First-principles data

We ran r2SCAN+D4 on the (1 1 0) facet of AgIn4 (I4/mmm, no. 139) (9.3 Å thin film) and found that its electron work function is 4.07 eV.

We ran PBEsol on the (1 0 0) facet of SrNiGa3 (I4mm, no. 107) (8.5 Å thin film) and found that its electron work function is 3.76 eV.

When the (110) surface of Ba8Au2P (C2/m) (15.9 Å film) is calculated with MS-PBEl, the electron work function is 2.12 eV.

When the (100) surface of LaAu2GaSn (P4/nmm) (4.5 Å film) is calculated with PBEsol, the electron work function is 3.92 eV.

When the (0 0 1) facet of K3WS4 (I-43m, no. 217) (7.6 Å thin film) is calculated with r2SCAN+SOC, the electron work function is 3.17 eV.

We ran HSE06 on the Br_{Se} defect (next to 3 Bi) in a sheet of Ge2Bi2Se5 (dopant: Br, 20%) (remark: doubtful) and found that its electron work function is 4.40 eV.

When the (10-10) facet of LaRuZn (P-62m, no. 189) (18.0 Å thin film) is calculated with MS-B86bl, the electron work function is 2.66 eV.

We ran HSE06 on the (3 1 1) facet of fluorite-type PtSn2 (Fm-3m, no. 225) (3.9 Å thin film) and found that its electron work function is 4.26 eV.

When a sheet of TaSn3S2Se6 (P2/m) (2 layers) is calculated with TM (remark: doubtful), the electron work function is 5.34 eV.

We ran optB88-vdW on the (10-10) surface of Ca6PdBi2 (P-62m) (21.7 Å film) and found that its electron work function is 3.06 eV.

When the (1 0 0) facet of Ca2Ni2Zn (Immm, no. 71) (6.1 Å thin film) is calculated with HSE03 (remark: doubtful), the electron work function is 3.25 eV.

When the (0 0 1) facet of NbGa (I41/amd, no. 141) (4.9 Å thin film) is calculated with HSE06, the electron work function is 3.85 eV.

When the (1 1 0) facet of NbV4W5 (P4/mmm, no. 123) (8.7 Å thin film) is calculated with PBEsol, the electron work function is 4.83 eV.

We ran r2SCAN on the (10-10) surface of MgCu3Ga2 (P63/mmc) (10.8 Å film) and found that its electron work function is 4.63 eV.

We ran rVV10 on a sheet of Hf3Te2 (I4/mmm) (3 layers) and found that its electron work function is 4.17 eV.

When the (1 1 0) facet of Sc4RuAg3 (P4/mmm, no. 123) (9.2 Å thin film) is calculated with HSE06, the electron work function is 3.61 eV.